With r²SCAN+rVV10, we obtain for a shorted capacitor of tetragonal (P4mm) PbZr0.5Ti0.5O3 (001) between VN(001) electrodes (17 cation planes thick, ending in (Zr,Ti)O2, ordered alloy, rock-salt VN strained to fit the film, abrupt single-domain model, at the interface that the polarization points away from) (remark: not checked against measurements) an areal density of contacts from the film's O to the electrode's V of 12.6 per nm², a shortest length of contacts from the film's O to the electrode's V of 2.00 Å, a mean length of contacts from the film's O to the electrode's V of 2.00 Å, an areal density of contacts from the film's Zr to the electrode's N of 3.1 per nm², a shortest length of contacts from the film's Zr to the electrode's N of 2.25 Å and a mean length of contacts from the film's Zr to the electrode's N of 2.25 Å.